Simulation summary

the gas-phase dissociation CrOF4⁻ → CrF4 + O⁻ was studied in ωB97M-V//ωB97X-D3(BJ) (remark: not checked against measurements; far from the other functionals; the double hybrid and the other functionals disagree), where its ΔE of dissociation at 0 K equals 5.35 eV.
Within ωB97M-V//ωB97X-D3(BJ), the gas-phase dissociation RuF3(OH)⁻ → RuF3⁻ + OH (remark: not checked against measurements) is found to have a ΔE of dissociation at 0 K of 3.67 eV.